With PBEsol+SOC, we obtain for orthorhombic KUCuS₃ in Cmcm, #63 (+1.5% uniaxial strain along [001], other dimensions held) a DOS within ~0.4 eV of E_F of 0.848 states/eV per atom, a largest local magnetic moment (spin contribution) of 1.637 μ_B and a maximum on-site orbital magnetic moment (absolute value) of 2.283 μ_B.
With DFT-PBEsol, we obtain for hexagonal Nb₂Fe₃Co in P6₃/mmc, #194 (at 4 GPa) a DOS within ~0.4 eV of E_F of 1.291 states/eV per atom, a spin polarisation of the electronic states near the Fermi level of 8.01 %, a largest local magnetic moment (spin contribution) of 0.892 μ_B, a magnetocrystalline anisotropy K per atom (K > 0 for an easy axis) of 0.015 meV atom⁻¹, a uniaxial magnetocrystalline anisotropy constant K_u (positive for easy axis) of 0.199 MJ/m³ and an atomic orbital magnetic moment (most magnetic element) of 0.022 μ_B.
Calculations on monoclinic Cu₂HgSiSeTe₃ in Cc, #9 with DFT-PBEsol yield a DOS within ~0.4 eV of E_F of 0.329 states/eV per atom and a ΔE relative to the Cm ordered structure (67% unlike pairs) of 84.19 meV atom⁻¹.
With DFT-PBEsol, we obtain for tetragonal Ba₆Bi₃S₂ in I4/mmm, #139 a DOS within ~0.4 eV of E_F of 0.442 states/eV per atom, a single-crystal elastic constant C11 of 53.04 GPa, a single-crystal elastic constant C12 of 16.62 GPa, a single-crystal elastic constant C13 of 18.99 GPa, a single-crystal elastic constant C33 of 39.72 GPa and a single-crystal elastic constant C44 of -6.37 GPa.
Calculations on tetragonal WNbO₄ in I4₁md, #109 (on the lattice of WVO4) with revTPSS yield a DOS within ~0.4 eV of E_F of 0.290 states/eV per atom.
Calculations on tetragonal Ni₁₂AlSi₃ in P4/mmm, #123 (+1.5% uniaxial strain along [001]) with DFT-PBEsol yield a DOS within ~0.4 eV of E_F of 0.799 states/eV per atom, a ΔE vs. the undeformed cell of 1.481 meV atom⁻¹ and a uniaxial tensile stress (negative in compression) of 3.181 GPa.
Calculations on tetragonal Nb₂AlW₁₂ in I4/m, #87 (+1.5% shear strain between [110] and [001]) with DFT-PBEsol yield a DOS within ~0.4 eV of E_F of 0.562 states/eV per atom, a ΔE vs. the undeformed cell of 1.364 meV atom⁻¹ and a τ of 1.836 GPa.
With BLYP, we obtain for orthorhombic Y₄BSeS₂ in Imma, #74 (Imma order with 62% unlike pairs) a DOS within ~0.4 eV of E_F of 0.337 states/eV per atom.
Calculations on tetragonal FeCu₁₂In₃ in P4/mmm, #123 with DFT (r2SCAN) yield a DOS within ~0.4 eV of E_F of 0.395 states/eV per atom, a spin polarisation of the electronic states near the Fermi level of -29.45 % and a largest local magnetic moment (spin contribution) of 3.001 μ_B.
Calculations on Hf9Co11 in I4/m with DFT (r2SCAN) yield a DOS within ~0.4 eV of E_F of 0.709 states/eV per atom.
With MS-B86bl, we obtain for ζ-Fe2N-type CV₂ (+2% uniaxial strain along [100]) a DOS within ~0.4 eV of E_F of 0.619 states/eV per atom.
With DFT-PBEsol, we obtain for trigonal Ti₂CN in P-3m1, #164 a DOS within ~0.4 eV of E_F of 0.334 states/eV per atom.